At the r2SCAN+rVV10 level, ZnB2N2 (R-3m) shows a ΔEf of -1.1 eV per atom.

At the r²SCAN level, LiSrCo4P4 (P4/mmm) shows a ΔEf of -0.7 eV per atom.